Computed values

The reaction B-C + NH3 → B-NH2 + H-C of one molecule with one B-C bond in amorphous SiBCN (hydrogen content 8 at.%, cell composition Si₂₈B₂₄N₅₄C₈H₁₀) (at one 1.72 Å bond picked for a low transition state, with the attacked B bonded to 1 N and 2 C, and the leaving C to 4 B at angles of 87°, 109° and 119° to the bond, with the molecule beside it, before it reacts) was studied in r2SCAN+rVV10 (remark: the glass is a bond-switching model), where its B–C distance for the scissile bond (attacked to departing atom) equals 1.90 Å, its distance from the molecule-derived N to the attacked B site equals 1.60 Å, its distance between the attacking molecule's nitrogen and the transferring hydrogen equals 1.05 Å and its interatomic distance between the departing C and the migrating H equals 2.74 Å.